First-principles data

α-cristobalite SiO2(101) surface with 4.9 single silanol groups per nm², band of the skeletal bend at CH bonded to two C and Hf (the lower in wavenumber of 2 such; 2 modes per cell) at the reacting site before the step O-Hf(C5H5)(NMe2)2* → O-HfH(C5H5)(NMe2)* + MeN=CH2 (earlier: HfCp(NMe2)3 binds at O-H and loses NMe2 as HNMe2), cell covering 1.6 square nanometres by r2SCAN+rVV10 (remark: such values missed their lab check in r2SCAN+rVV10) => mean harmonic wavenumber weighted by IR intensity 631 1/cm, harmonic frequency of the deuterated isotopologue (D replacing H) 551 1/cm